Crystal & Case & Method & Remark & Shortest Mo–O bond length [Å] & Largest bond length d(Mo–O) [Å] & Lower end of the Mo–Mo bond-length range [Å] & Upper end of the Mo–Mo bond-length range [Å] & Mo–C(ads) bond length [Å] \\
\hline
Mo(110), with half a layer of O in threefold hollows (2×1) & surface Mo atom (bonded to 2 O and 10 Mo, and to C of the adsorbate; 1.1 Å below the adsorbate-free surface's top heavy atom) beside reacted GaMe3 (split into C2H6Ga (on O) and CH3 (on Mo)), coverage 0.89 per nm² & r2SCAN+rVV10 & other products may be lower & 2.05 & 2.18 & 2.61 & 3.19 & 2.44 \\